{"compound": "BP", "space_group": "F-43m", "system": "Ge substituting for P at the B core of a 30° Shockley partial, Burgers vector 1/6⟨112⟩, line along ⟨110⟩, glide plane (111), core structure: glide set, with its core atoms paired along the line, one defect per 12.8 Å of line", "method": "r²SCAN", "nearest-neighbour distance of Ge in the bulk, charge state -1 [angstrom]": 2.04, "Löwdin charge of Ge in the bulk, charge state -1 [e]": 0.44}
{"compound": "InP", "space_group": "F-43m", "system": "Ge substituting for P at the P core of a 90° Shockley partial, Burgers vector 1/6⟨112⟩, line along ⟨110⟩, glide plane (111), core structure: glide set, with the double-period reconstruction, one defect per 16.7 Å of line", "method": "r²SCAN", "nearest-neighbor distance of Ge at the dislocation core, charge state -1 [angstrom]": 2.38, "Löwdin Q(Ge), core site, charge state -1 [e]": -0.16, "distance from the dislocation core center to the most stable site, q = -1 [angstrom]": 0.7, "excess Voronoi volume of its most stable site in the clean dislocation core, for charge state -1 [%]": -4.6}
{"compound": "SiC", "space_group": "F-43m", "system": "Ge substituting for Si at the Si core of a 90° Shockley partial, Burgers vector 1/6⟨112⟩, line along ⟨110⟩, glide plane (111), core structure: glide set, with the double-period reconstruction, one defect per 12.3 Å of line", "method": "r²SCAN", "nearest-neighbour distance of Ge in the bulk, charge state 0 [angstrom]": 1.96, "Löwdin charge of Ge in the bulk, charge state 0 [e]": 0.88, "relaxation volume in the bulk, charge state 0 [Å^3]": 3.0}